DFT results

Within rev-vdW-DF2, GeBi2Sb2Te7 (P3m1, No. 156) is found to have a length of lattice vector a of 4.346 Å, a c of 23.84 Å, a ρ_calc of 6.929 g/cm^3 and an average nearest-neighbor distance ⟨d_NN⟩ of 3.054 Å.
Within DFT (LDA), Sn2Ge2SSe3 (R-3m, No. 166) (biaxially strained by +2.4% in the (0001) plane) is found to have a volume of 23.2 Å³ per atom.
Within DFT-r2SCAN, Cs3Mn2ZnF9 (P63/mmc, No. 194) is found to have a highest spin magnetic moment among all atomic sites of 4.610 μB.
FeCoPtNi (Pmmm) (+0.8% biaxial strain in the (010) plane) was studied in DFT (LDA), where its N(E) within ~0.2 eV of E_F equals 0.798 states/eV per atom, its average v_F equals 3.447 10⁵ m/s, its spin polarisation near the Fermi level equals -35.36 % and its highest spin magnetic moment among all atomic sites equals 2.743 μB.
Within SevenNet-l3i5+D3(BJ) (machine-learned potential), In2AlSb3 (P3m1, No. 156) is found to have a volume of 33.0 Å³ per atom.
HfTi2NbSi8 (Amm2, No. 38) was studied in DFT-PBE, where its theoretical band-gap energy equals 0.00 eV.
SrSc2NbO6 (R32, No. 155) (under 3 GPa pressure) was studied in BLYP, where its volume equals 13.2 Å³ per atom.
ScZnTlC2 (P-4m2) (at 20 GPa) was studied in PET-OMAD-S (machine-learned potential), where its volume equals 13.6 Å³ per atom.